Compound	Symmetry	System	Functional	Result
(100)-oriented MgCdZn2O4 surface	I-4m2, No. 119	thickness t = 6.6 Å	r²SCAN+D3(BJ)	electron affinity 3.56 eV
(110)-oriented Ti2W surface	I4/mmm, No. 139	thickness t = 13.5 Å	DFT (r2SCAN)	calculated electronic band gap 0.00 eV